Computed values

an NbOI2-type monolayer of NbOClI (Cl and I on alternate bridges, with the metals paired across Cl), relaxed from a polar start; HSE06 on r2SCAN+rVV10 geometries (remark: not checked against measurements); in-plane 2D polarization: 117 pC/m; mean effective charge of a metal cation over its polar off-centre shift: 9.5 e
one monolayer of Ge2STe in the SnS structure type, oriented with Ge,S above and Ge,Te below, after relaxation of an initially polar structure; HSE06 on r2SCAN+rVV10 geometries (remark: not checked against measurements; another form is lower than the polar one); in-plane 2D polarization: 456 pC/m; electrostatic potential difference (top vacuum minus bottom vacuum): -0.015 V; mean effective charge of a metal cation over its polar off-centre shift: 4.7 e